Mn at an interstitial site in Si (charge +2, spin 5/2, about Td symmetry, nucleus: Si with 4 Si at 2.35 to 2.36 Å, 5.96 Å from the atom with the most spin, mean of 12 alike) was studied in HSE (remark: the isotropic part lacks core polarization), where its eigenvalue of A(²⁹Si) closest to zero equals -0.21 MHz, its ²⁹Si A-tensor principal component of second-largest magnitude equals -0.24 MHz and its largest-magnitude principal value of the ²⁹Si hyperfine tensor equals -0.73 MHz.
Ga on Si's site in 4H-SiC [P63mc] (4H polytype, charge 0, spin 1/2, on the hexagonal site of Si, about C1 symmetry, nucleus: Si with 4 C at 1.87 to 1.91 Å, 1.87 Å from the atom with the most spin) was studied in HSE (remark: rough, as it's sensitive to the k-mesh; the isotropic part lacks core polarization), where its eigenvalue of A(²⁹Si) closest to zero equals 17.6 MHz, its ²⁹Si A-tensor principal component of second-largest magnitude equals 24.5 MHz and its largest-magnitude principal value of the ²⁹Si hyperfine tensor equals 25.5 MHz.
A C-for-Si substitution paired with a vacancy on the O sublattice in alpha-quartz SiO₂ (charge -1, spin 1/2, about C1 symmetry, nucleus: Si with 4 O at 1.60 to 1.64 Å, 2.78 Å from the atom with the most spin) was studied in HSE (remark: the isotropic part lacks core polarization), where its eigenvalue of A(²⁹Si) closest to zero equals -54.5 MHz, its ²⁹Si A-tensor principal component of second-largest magnitude equals -55.0 MHz and its largest-magnitude principal value of the ²⁹Si hyperfine tensor equals -65.5 MHz.
Within HSE, Ta at an interstitial site in β-Si₃N₄ (charge -2, spin 1/2, about C1 symmetry, nucleus: Si with 4 N at 1.80 to 1.95 Å and 1 Ta at 2.46 Å, 2.46 Å from the atom with the most spin) (remark: a lower, rearranged state exists; the isotropic part lacks core polarization) is found to have an eigenvalue of A(²⁹Si) closest to zero of 29.3 MHz, a ²⁹Si A-tensor principal component of second-largest magnitude of 31.8 MHz and a largest-magnitude principal value of the ²⁹Si hyperfine tensor of 34.2 MHz.